DFT results

At the r2SCAN+rVV10 level, the (11-20) surface plane of LaFe<sub>2</sub>Si (lanthanum iron silicide) in R-3m (4.0-Å-thick slab) shows a density of states within about 0.2 eV of the Fermi level of 0.722 states/eV per atom, a spin polarisation near the Fermi level of -40.65 % and a largest spin moment on one atom of 2.720 μB. According to DFT-PBEsol, the (11-20) surface of TaNbN in P-3m1 (9.3 Å film) has a density of states within about 0.2 eV of the Fermi level of 0.578 states/eV per atom. According to v2-sregTM, the (101) surface plane of Mg<sub>2</sub>Pd<sub>3</sub>Zn intermetallic in P4/mmm (11.4-Å-thick slab) (remark: doubtful) has a density of states within about 0.2 eV of the Fermi level of 0.345 states/eV per atom. At the DFT-HSE06 level, ScAl2 in P6/mmm shows a density of states within about 0.2 eV of the Fermi level of 0.314 states/eV per atom and a mean Fermi velocity of 6.748 10⁵ m/s. According to r2SCAN+rVV10, the (001) surface plane of VB<sub>3</sub> (vanadium boride) in C2/m (5.5-Å-thick slab) has a density of states within about 0.2 eV of the Fermi level of 0.167 states/eV per atom. According to optB88-vdW, TiPt<sub>2</sub>Cu intermetallic in P4/mmm has a density of states within about 0.2 eV of the Fermi level of 0.394 states/eV per atom and a mean Fermi velocity of 4.936 10⁵ m/s. According to HSE12s, Ti<sub>3</sub>W<sub>4</sub> intermetallic in R-3m has a density of states within about 0.2 eV of the Fermi level of 0.662 states/eV per atom. According to DFT-PBEsol, PtNi<sub>4</sub>Cu<sub>4</sub> intermetallic in I4/mmm has a density of states within about 0.2 eV of the Fermi level of 1.106 states/eV per atom. At the DFT-r2SCAN level, the (110) surface plane of Co<sub>2</sub>PtPd intermetallic in P4/mmm (3.7-Å-thick slab) shows a density of states within about 0.2 eV of the Fermi level of 0.957 states/eV per atom, a spin polarisation near the Fermi level of -63.83 % and a largest spin moment on one atom of 2.276 μB. At the DFT-HSE06 level, the (100) surface plane of La<sub>3</sub>IrAu intermetallic in Cmcm (8.3-Å-thick slab) shows a density of states within about 0.2 eV of the Fermi level of 0.781 states/eV per atom. At the DFT-r2SCAN level, the (110) surface plane of TiTaMo<sub>2</sub> intermetallic in Cmcm (10.3-Å-thick slab) shows a density of states within about 0.2 eV of the Fermi level of 1.123 states/eV per atom. According to SOGGA, the (11-20) surface plane of MgSc<sub>2</sub>Au<sub>4</sub>In intermetallic in R-3m (4.7-Å-thick slab) has a density of states within about 0.2 eV of the Fermi level of 0.657 states/eV per atom.